clean TiN(100), reaction [C4H7O]* + Ru(tmm)(CO)3 → [C4H7O]Ru(tmm)(CO)2* + CO (Ru(tmm)(CO)3 = tricarbonyl(trimethylenemethane)ruthenium) at a full inhibitor layer of butanal (bound by butanal → C4H7O* + ½ H2; 5.6 per nm²), 1.78 nm² cell, gas at 10 Pa; transition-state theory on optB88-vdW//r2SCAN+rVV10 (remark: not checked against measurements; an unconfirmed saddle; its electronic state is in doubt; with estimated vibrations); Arrhenius activation energy of the reaction from the adsorbed state (250 °C): 2.82 eV; log10 of the rate constant of the reaction from the adsorbed state in s⁻¹ (250 °C): -15.9